Calculated properties

We ran GGA-PBEsol on a neutral Sb antisite on the Ga site (SbGa) (next to 1 P and 3 Sb) in ordered Ga₀.₆Al₀.₄P₀.₄Sb₀.₆ in R3m (supercell size: 30 atoms) (remark: doubtful: the average over energy may be far from the value at the Fermi level itself, and can even change the other way) and found that its mean density of states in a window of roughly ±0.4 eV centred on E_F is 0.117 states/eV per atom. When a neutral Te monovacancy (VTe) (next to 2 Sn and 1 Zr) in ZrSnTe₄ in Imma (supercell size: 24 atoms) is calculated with DFT-LDA, the mean density of states in a window of roughly ±0.4 eV centred on E_F is 0.459 states/eV per atom. When Pd₁₂In₃Sn in P4/mmm is calculated with AM05, the mean density of states in a window of roughly ±0.4 eV centred on E_F is 0.737 states/eV per atom. We ran HSE on a neutral Ag interstitial (Agᵢ) in Mg₄Pt₂Ag in R-3m (supercell size: 28 atoms) and found that its mean density of states in a window of roughly ±0.4 eV centred on E_F is 0.292 states/eV per atom. We ran r²SCAN on Se incorporated on the As sublattice (SeAs) in Al₄N₂PAs in P3m1 (site fraction 1/4) and found that its mean density of states in a window of roughly ±0.4 eV centred on E_F is 0.126 states/eV per atom. We ran HSEsol on Ti incorporated on the Co sublattice (TiCo) in CsCl-type CoSi in Pm-3m (Ti doping level: 25%) and found that its mean density of states in a window of roughly ±0.4 eV centred on E_F is 0.399 states/eV per atom, its spin polarization near E_F is -33.69 %, its M_tot per cell is 2.23 μB and its largest single-site spin moment (m_max) is 0.991 μB. We ran HSE on TaBi₆O₁₂ in R-3 (remark: doubtful: the cell's symmetry or starting geometry may have kept it from a lower structure) and found that its mean density of states in a window of roughly ±0.4 eV centred on E_F is 0.340 states/eV per atom. We ran GGA-PBEsol on Cd substituting for Cu (6-fold site) in LaCu7O12 in Im-3 (1 in 14) and found that its mean density of states in a window of roughly ±0.4 eV centred on E_F is 0.457 states/eV per atom. We ran HSE on a neutral P antisite on the Ni site (PNi) in HfNi₄P₂ in P4₂/mnm (supercell size: 28 atoms) and found that its mean density of states in a window of roughly ±0.4 eV centred on E_F is 0.356 states/eV per atom. We ran GGA-PBEsol on a neutral W-on-Al antisite (site 3 of 3) in WRu6Al5 in Cmmm (36-atom cell) and found that its mean density of states in a window of roughly ±0.4 eV centred on E_F is 0.426 states/eV per atom. When La7Ir3 in P63mc is calculated with r2SCAN+SOC, the mean density of states in a window of roughly ±0.4 eV centred on E_F is 1.000 states/eV per atom. We ran r2SCAN+SOC on a neutral Si antisite on the Mo site (SiMo) (site 2 of 4) in W₂Mo₄C₅Si in P3m1 (supercell size: 48 atoms) and found that its mean density of states in a window of roughly ±0.4 eV centred on E_F is 0.337 states/eV per atom.